Simulation summary

PBEsol run on MgFePt₂ (P4/mmm, #123), -0.5% (001) biaxial strain finished: density of states within about 0.2 eV of the Fermi energy = 0.515 states/eV per atom, average electron speed at the Fermi level = 5.218 10⁵ m/s, spin polarization P close to the Fermi level = -41.52 %, maximum atom-resolved spin moment = 2.969 μB, strain energy Es = 0.693 meV atom⁻¹, ⟨σ∥⟩ (tension positive) = -1.262 GPa
MS2 run on Ca₃ZnAg₂ (P4/mmm, #123) finished: density of states within about 0.2 eV of the Fermi energy = 0.749 states/eV per atom
r2SCAN run on CoPdNi₄ (Cmmm, #65), biaxially strained by +2.25% in the (001) plane, cell otherwise fixed finished: density of states within about 0.2 eV of the Fermi energy = 1.088 states/eV per atom, spin polarization P close to the Fermi level = -71.04 %, maximum atom-resolved spin moment = 2.138 μB, strain energy Es = 13.89 meV atom⁻¹, ⟨σ∥⟩ (tension positive) = 7.930 GPa
BLYP run on NbW₂Mo (F4̄3m, #216) (remark: doubtful) finished: density of states within about 0.2 eV of the Fermi energy = 0.468 states/eV per atom
SG4 run on V₂NbMoC₃ (R3m, #160) finished: density of states within about 0.2 eV of the Fermi energy = 0.563 states/eV per atom
LDA run on FeCo₄Mn (P6/mmm, #191) (remark: doubtful) finished: density of states within about 0.2 eV of the Fermi energy = 1.234 states/eV per atom, spin polarization P close to the Fermi level = -25.53 %, maximum atom-resolved spin moment = 2.390 μB
SOGGA run on NbMo₂Cu (P4/mmm, #123) finished: density of states within about 0.2 eV of the Fermi energy = 0.708 states/eV per atom, average electron speed at the Fermi level = 5.455 10⁵ m/s
SCAN run on Ta₄Ni₃ (P6/mmm, #191) finished: density of states within about 0.2 eV of the Fermi energy = 0.863 states/eV per atom
PBEsol run on Sn2AsI (R-3m) finished: density of states within about 0.2 eV of the Fermi energy = 0.130 states/eV per atom, G_VRH = 20.23 GPa, Hill Young's modulus EH = 52.05 GPa, elastic constant C11 = 68.13 GPa, elastic constant C12 = 24.73 GPa, elastic constant C13 = 30.52 GPa
SOGGA run on Y2NiAg (Amm2), on the lattice of Y2PtAg finished: density of states within about 0.2 eV of the Fermi energy = 0.697 states/eV per atom, average electron speed at the Fermi level = 3.986 10⁵ m/s
PBEsol run on vanadium dioxide (VO₂) (Pnnm, #58), keeping the MnO₂ lattice finished: density of states within about 0.2 eV of the Fermi energy = 0.499 states/eV per atom, spin polarization P close to the Fermi level = 88.61 %, maximum atom-resolved spin moment = 0.781 μB
PBEsol run on Mg₂Y₂LuIn (P3̄m1, #164), -1.5% (0001) biaxial strain finished: density of states within about 0.2 eV of the Fermi energy = 0.835 states/eV per atom, strain energy Es = 5.028 meV atom⁻¹, ⟨σ∥⟩ (tension positive) = -2.220 GPa
HSE06 run on Ti₂NbRh₃ (P4/mmm, #123) finished: density of states within about 0.2 eV of the Fermi energy = 0.697 states/eV per atom
LDA run on YRu2GeAs (I4mm) finished: density of states within about 0.2 eV of the Fermi energy = 0.367 states/eV per atom
PBEsol run on AgGa₂Si₅ (C2/m, #12) (remark: doubtful) finished: density of states within about 0.2 eV of the Fermi energy = 0.331 states/eV per atom
LAK run on Nb₃Pd (Pm3̄n, #223) finished: density of states within about 0.2 eV of the Fermi energy = 1.100 states/eV per atom
WC run on MoCu (Pmma, #51) finished: density of states within about 0.2 eV of the Fermi energy = 0.750 states/eV per atom, average electron speed at the Fermi level = 3.752 10⁵ m/s
rVV10 run on Ga₅N₄ (R3̄m, #166) finished: density of states within about 0.2 eV of the Fermi energy = 0.075 states/eV per atom
HSE06 run on Ti₃Ge (Pm3̄n, #223) finished: density of states within about 0.2 eV of the Fermi energy = 1.167 states/eV per atom
rMS-RPBEl run on trigonal barium disilicide, biaxially strained by +1.5% in the (0001) plane, cell otherwise fixed finished: density of states within about 0.2 eV of the Fermi energy = 0.266 states/eV per atom, average electron speed at the Fermi level = 5.558 10⁵ m/s, strain energy Es = 5.010 meV atom⁻¹, ⟨σ∥⟩ (tension positive) = 2.096 GPa
r2SCAN run on ScNiC2 (P4/nmm) finished: density of states within about 0.2 eV of the Fermi energy = 0.393 states/eV per atom
r2SCAN run on Ga₂AlPSb₂ (I4̄m2, #119), keeping the Ga₂AlAsSb₂ lattice finished: density of states within about 0.2 eV of the Fermi energy = 0.364 states/eV per atom
r2SCAN+SOC run on Sc₂AgC (R3̄m, #166) finished: density of states within about 0.2 eV of the Fermi energy = 0.845 states/eV per atom, average electron speed at the Fermi level = 2.975 10⁵ m/s
LDA (VWN) run on AuSn₂ (Pnnm, #58) finished: density of states within about 0.2 eV of the Fermi energy = 0.384 states/eV per atom
HSE06 run on bcc tantalum, uniaxially strained by +1% along [001] finished: density of states within about 0.2 eV of the Fermi energy = 1.062 states/eV per atom, average electron speed at the Fermi level = 7.098 10⁵ m/s
r2SCAN+D3(BJ) run on tricopper silicide (Cu₃Si) (Pm3̄m, #221) finished: density of states within about 0.2 eV of the Fermi energy = 0.266 states/eV per atom, average electron speed at the Fermi level = 10.29 10⁵ m/s
r2SCAN run on Y₃CoAl₃Si₂ (P6̄2m, #189) finished: density of states within about 0.2 eV of the Fermi energy = 0.264 states/eV per atom
HISS run on MoPt₃ (I4/mmm, #139) finished: density of states within about 0.2 eV of the Fermi energy = 0.464 states/eV per atom, average electron speed at the Fermi level = 6.620 10⁵ m/s
OFR2 run on ScRh₃ (P6₃/mmc, #194) finished: density of states within about 0.2 eV of the Fermi energy = 0.753 states/eV per atom
LDA run on CoSi2Al6 (P-62m), on the lattice of CoGa2Al6 finished: density of states within about 0.2 eV of the Fermi energy = 0.346 states/eV per atom
r2SCAN run on InZn (Pmmn, #59) (remark: doubtful: it relaxed to a cell whose proportions differ from the given one's by over 8%) finished: density of states within about 0.2 eV of the Fermi energy = 0.319 states/eV per atom, average electron speed at the Fermi level = 12.44 10⁵ m/s, isotropically averaged Drude plasma energy = 10.14 eV, ρ × λ (directional average) = 7.801 10⁻¹⁶ Ω m²
r2SCAN+SOC run on WS (I41md) finished: density of states within about 0.2 eV of the Fermi energy = 0.651 states/eV per atom, average electron speed at the Fermi level = 4.332 10⁵ m/s